First-principles data

Crystal & Symmetry & Theory & Remark & Maximum zone-center phonon frequency (no LO-TO splitting) [1/cm] \\
\hline
AlAu2GaO4 & R-3m & HSE12s & without LO-TO splitting & 773 \\